Within r2SCAN+rVV10, Sc$_{2}$OsPb (P4/mmm, No. 123) is found to have a ΔH$_{f}$ of -0.52 eV/atom.